First-principles data

## Au₂CuTe₄ [C2/m, #12]
PET-OMAD-S (machine-learned potential) results
compression modulus: 78 GPa

## Sr2MgZnBi4 [I-4m2], (100) surface, 9.1 Å film
GGA-PBEsol results
workfunction: 3.7 eV

## Hf₄N₄V [I4/m, #87], (100) facet, slab thickness = 10.3 Å
GGA-PBEsol results
workfunction: 2.7 eV

## NbRh2Cu [P4/mmm], Ni substituting for Cu, 1 in 8
HSE results
substitutional energy: -0.2 eV